{"formula": "NiAgCu2In8", "sg": "#21", "case": "Li_{Cu} defect (next to 8 In and 2 Ni), sublattice concentration 1/6", "xc": "BEEF-vdW", "remark": "doubtful: it includes the strain energy of another functional's geometry", "substitution energy [eV]": -0.50}
{"formula": "Ba2GeAs2", "sg": "#14", "case": "S_{As} defect (site 2 of 2), sublattice concentration 1/16", "xc": "r2SCAN+D3(BJ)", "remark": "doubtful: it includes the strain energy of another functional's geometry", "substitution energy [eV]": -0.86}
{"formula": "Ca5Al4", "sg": "C2/m", "case": "Si substituting for Al (next to 1 Al), 1 in 16", "xc": "DFT-LDA", "substitution energy [eV]": -0.79}
{"formula": "La2Y2Lu2O9", "sg": "P-3m1", "case": "Sc substituting for Y, 1 in 6", "xc": "HSE", "substitution energy [eV]": 0.46}
{"formula": "Ca2Ru3CoB4", "sg": "#115", "case": "Pd_{Ru} defect (site 3 of 3), sublattice concentration 1/12", "xc": "HSE", "remark": "doubtful: it includes the strain energy of another functional's geometry", "substitution energy [eV]": -0.19}
{"formula": "gray antimony (Sb)", "case": "Pd_{Sb} defect, sublattice concentration 1/32", "xc": "HSE", "substitution energy [eV]": 0.09}
{"formula": "rhombohedral ScCuO2", "case": "Ta_{Sc} defect, sublattice concentration 1/7", "xc": "vdW-DF-C09", "remark": "doubtful: it includes the strain energy of another functional's geometry", "substitution energy [eV]": 4.70}
{"formula": "SrCaNi4Sn2", "sg": "#187", "case": "Ga_{Sn} defect, sublattice concentration 1/8", "xc": "SevenNet-l3i5 (machine-learned potential)", "substitution energy [eV]": -0.12}
{"formula": "A-type yttrium oxide", "case": "Nb_{Y} defect, sublattice concentration 1/18", "xc": "DFT-LDA", "remark": "doubtful: it includes the strain energy of another functional's geometry", "substitution energy [eV]": 5.14}
{"formula": "MoPt4", "sg": "C2/m", "case": "Ni substituting for Pt, 1 in 24", "xc": "HSE", "substitution energy [eV]": 0.37}
{"formula": "TaNi6Ga", "sg": "P4/mmm", "case": "W substituting for Ta, 1 in 4", "xc": "HSE", "substitution energy [eV]": 1.79}
{"formula": "YPdZn", "sg": "P31m", "case": "Au substituting for Zn, 1 in 9", "xc": "vdW-DF-cx", "remark": "doubtful: it includes the strain energy of another functional's geometry", "substitution energy [eV]": -0.40}
{"formula": "Sn4Ge3Si3", "sg": "#8", "case": "Bi_{Ge} defect (site 1 of 3), sublattice concentration 1/9", "xc": "AM05", "remark": "doubtful: it includes the strain energy of another functional's geometry", "substitution energy [eV]": 0.63}
{"formula": "Sr2Ag3ZnAl4", "sg": "#21", "case": "In_{Ag} defect (4-fold site), sublattice concentration 1/9", "xc": "GGA-PBEsol", "substitution energy [eV]": -0.09}
{"formula": "Na3TeH", "sg": "#194", "case": "S_{Te} defect, sublattice concentration 1/6", "xc": "HSE", "remark": "doubtful: it includes the strain energy of another functional's geometry", "substitution energy [eV]": 0.29}
{"formula": "SrNbIr", "sg": "#129", "case": "Hf_{Nb} defect, sublattice concentration 1/8", "xc": "HSE", "substitution energy [eV]": -0.65}